At the LAK level, monoclinic W₃NbGeSi₇ (Cm) (remark: doubtful: it includes the strain energy of another functional's geometry) shows a formation energy of -0.20 eV/atom. At the PBE+D3(BJ) level, rhombohedral In₂PI (R3m) (at 0.5 GPa) (remark: doubtful) shows a mean electron effective mass of 0.39 m_e. At the SevenNet-0+D3(BJ) (machine-learned potential) level, orthorhombic Zn₂Cd₄SeTe₅ (Pmm2) (+0.8% biaxial strain in the (010) plane) shows a volume of 31.6 Å³/atom. According to r²SCAN, Ge3Si5 (Amm2) (+2% biaxial strain in the (100) plane, other dimensions held) has a mean electron effective mass of 0.20 m_e. According to PBEsol, CsCuI3 (C2221) (on the lattice of CsCuBr3) has a density of states within about 0.4 eV of the Fermi level of 0.459 states/eV per atom. According to LDA, Ga3Al3AsP5 (P1) has a hole mass (harmonic mean over directions) of 0.244 m_e. At the PET-OMat-S (machine-learned potential) level, tetragonal TiO₂ (P4₂/nmc) shows a lowest optical phonon at the zone centre (negative if imaginary) of -60.48 cm⁻¹. According to PBEsol, ZrTiO4 (Cmmm) (+1.6% biaxial strain in the (100) plane) has an energy relative to the unstrained cell of 8.759 meV/atom and a mean in-plane stress, positive in tension of 7.731 GPa. At the TPSS level, rock-salt LiBr (Fm-3m) (at 0.5 GPa) shows a mean electron effective mass of 0.34 m_e. According to PBEsol, cubic EuTe (Fm3̄m) has a calculated band gap of 0.00 eV. Experimentally, it has a band gap of 2.0 eV. At the PBEsol level, monoclinic ordered MgSn₀.₅Si₀.₅O₃ (Cm) shows a lowest optical phonon at the zone centre (negative if imaginary) of 66.67 cm⁻¹, a mean electronic relative permittivity of 3.430 and a long-wavelength refractive index (mean over directions) of 1.852. According to MACE-MPA-0 (machine-learned potential), orthorhombic ordered Hf₀.₅Ti₀.₅O₂ (Pmmn) has a volume of 10.8 Å³/atom. At the PBE0@PBE level, rhombohedral LiBiO₃ (R3̄) (on the lattice of LiNbO3) shows a calculated band gap of 3.53 eV. In the lab, unstrained LiBiO3 (Pccn) shows an optical gap of 1.63 eV (diffuse reflectance). According to PBE, hexagonal Hf₃Mn₂Ga₃ (P6₃/mcm) has a formation energy of -0.33 eV/atom. According to PBE, SbNbO4 (Cmmm) (remark: doubtful: the gap is so narrow that the bands may be inverted) has a mean electron effective mass of 0.22 m_e. According to PBEsol, Sn3SiGe4 (P-43m) (+2.4% biaxial strain in the (001) plane) has a volume of 27.2 Å³/atom. At the PBE0@PBE level, monoclinic BiInO₃ (C2/m) shows a calculated smallest direct gap of 3.671 eV. At the PBEsol level, orthorhombic AuAg₃ (Cmmm) (remark: doubtful) shows a mean Fermi velocity of 11.38 10⁵ m/s. At the PBEsol level, tetragonal BaTiO₃ (+1.2% uniaxial strain along [110]) shows a lattice constant a of 3.990 Å, a lattice constant c of 4.041 Å, a density of 6.020 g/cm³, a mean distance to the nearest neighbour of 2.096 Å, a shortest distance from Ba to its first shell of neighbours of 2.792 Å and a longest distance from Ba to its first shell of neighbours of 2.888 Å. Experiment gives unstrained BaTiO3 (tetragonal perovskite, P4mm) a = 3.992, c = 4.032 Å. Experiment gives unstrained BaTiO3 (tetragonal, P4mm) a density of 6.08 g/cm³ (293 K). According to PET-OMat-S (machine-learned potential), ZrNbF6 (Fm-3m) (remark: without LO-TO splitting) has a highest zone-center phonon frequency of 555 cm-1. At the PBEsol+D3 level, rock-salt CsF (Fm-3m) (+2% biaxial strain in the (001) plane) shows a lowest optical phonon at the zone centre (negative if imaginary) of 91.59 cm⁻¹. According to PBE+D3(BJ), monoclinic VPt₂Se₄Te₂ (C2/m) has a formation energy of -0.35 eV/atom. According to LDA, rhombohedral PbSiF₆ (R3̄) (-0.5% biaxial strain in the (10-10) plane) (remark: doubtful) has a hole mass (harmonic mean over directions) of 4.775 m_e. At the PBEsol level, tetragonal GeZrN₂ (P4/mmm) shows a volume of 11.8 Å³/atom.